Computed values

## α-cristobalite SiO2(101) slab with single (Q3) silanols at a coverage of 4.9 nm⁻², C atom (in a molecule with no bond to the surface; bonded to 2 O and C) of intact adsorbed EtCOOH, coverage 0.61 per nm²
HSE06 ΔSCF on r²SCAN+rVV10 geometries results
remark: not checked against measurements
core-level C 1s binding-energy shift (relative to C bonded to 2 O and C in gaseous EtCOOH): -0.07 eV